First-principles data

* Rb3K3TeS2Se3 (R3), +1.5% uniaxial strain along [1-100]: hybrid DFT (HSE06) softest optical mode frequency at q = 0 (negative if unstable) 40.34 cm-1